Computed values

When Pt on Si's site with added H near the interface of Si3N4 on Si(001) (3.9 Å into the Si from interface 1) is calculated with DFT-r2SCAN (remark: one site in one model; this method missed its lab check), the Pt-H bond length (charge state -1) is 1.627 Å, the harmonic Pt-H stretch wavenumber (charge state -1) is 1916 cm-1, the anharmonic Pt-H stretch wavenumber (charge state -1) is 1813 cm-1, the harmonic Pt-D stretch wavenumber (charge state -1) is 1359 cm-1 and the anharmonic Pt-D stretch wavenumber (charge state -1) is 1307 cm-1.